First-principles data

rhombohedral CTl4Cl6O [R3m] by r2SCAN+rVV10 => formation energy -0.8 eV per atom
monoclinic Ba3HfZr2P6 [C2/m] by GGA-PBEsol => formation energy -1.2 eV per atom
orthorhombic Ba2CdS3 [Pnma] by BLYP => formation energy -1.9 eV per atom
cubic Ag7Pb [Fm-3m] by HSE => formation energy 0.0 eV per atom
orthorhombic VMoNi8 [Pmmm] by r²SCAN => formation energy 0.0 eV per atom
rhombohedral Cs2Rb2KCuP2 [R-3m] by MACE-MPA-0 (machine-learned potential) => formation energy -0.2 eV per atom
orthorhombic Y2ScZn6Al6 [Fmmm] by PET-OMat-S (machine-learned potential) => formation energy -0.4 eV per atom
rhombohedral K2O [R-3m] by MACE-MPA-0+D3(BJ) (machine-learned potential) => formation energy -1.2 eV per atom; vs observed: K2O (Fm-3m): formation enthalpy = -361.5 kJ/mol (298 K)
tetragonal Fe6Pt3PdNi2 [P4/mmm] by HSE (remark: doubtful: it includes the strain energy of another functional's geometry) => formation energy -0.3 eV per atom
La3Cu2Zn4 [C2/m] by GGA-PBEsol => formation energy -0.3 eV per atom
tetragonal FeSi2 by WC => formation energy -0.5 eV per atom; vs observed: formation enthalpy = -77.8 kJ/mol, or -0.269 eV/atom (tetragonal)
monoclinic Au2InPd7Sn2 [Cm] by GGA-PBEsol => formation energy -0.4 eV per atom
K2MoF6 [P-3m1] by DFT-LDA => formation energy -2.9 eV per atom
Ti2Co2SiGe [Pmc21], Pmc21 order with 25% unlike pairs by r2SCAN+rVV10 (remark: doubtful: it includes the strain energy of another functional's geometry) => formation energy -0.7 eV per atom
cubic Mn2CuIn [F-43m] by RPA@PBEsol (remark: doubtful: it includes the strain energy of another functional's geometry) => formation energy 0.0 eV per atom
rhombohedral AgVF6 [R-3] by PET-MAD-S 1.6+D3(BJ) (machine-learned potential) => formation energy -2.6 eV per atom
Zr3TiSe [Pm-3m] by MACE-MPA-0 (machine-learned potential) => formation energy 0.1 eV per atom
rhombohedral BiY2FeO6 [R3] by HSE (remark: not the ground state) => formation energy -2.5 eV per atom
tetragonal YIrSi3 [I4mm] by vdW-DF3-opt1 => formation energy -0.8 eV per atom
Ca2NiAu3Ga4 [P-4m2] by rVV10 (remark: doubtful: it includes the strain energy of another functional's geometry) => formation energy -0.5 eV per atom
orthorhombic Mg4Pd3Cu [Cmmm] by r2SCAN+D3(BJ)+SOC (remark: doubtful: it includes the strain energy of another functional's geometry) => formation energy -0.6 eV per atom
trigonal Sn3Zn2CdSe3Te3 [P31m] by GGA-PBEsol => formation energy -0.4 eV per atom
monoclinic CdGe2Br6 [C2/m] by rev-vdW-DF2 => formation energy -0.9 eV per atom
tetragonal Ni9ZnIn2 [P4/mmm] by PET-OMat-S (machine-learned potential) => formation energy -0.1 eV per atom
hexagonal SrRhO3 [P63/mmc] by MS-B86bl (remark: doubtful: it includes the strain energy of another functional's geometry) => formation energy -1.5 eV per atom
rhombohedral ordered Li0.5Na0.5PbCl3 [R3], R3 configuration, 12% heteroatomic pairs by GGA-PBEsol => formation energy -1.4 eV per atom
Co3PtNi4 [Cm] by GGA-PBEsol => formation energy 0.0 eV per atom
monoclinic Lu6P3As2Bi [C2/m] by GGA-PBEsol => formation energy -1.4 eV per atom
trigonal Ti2Ru [P-3m1] by GGA-PBEsol => formation energy -0.5 eV per atom
CaNaAuGeS4 [C2] by PET-OMAD-S+D3(BJ) (machine-learned potential) => formation energy -1.0 eV per atom
hexagonal Cu6InSn [P-6m2] by LAK (remark: doubtful: it includes the strain energy of another functional's geometry) => formation energy 0.1 eV per atom
tetragonal B2PN [I-42d] by r²SCAN => formation energy -0.5 eV per atom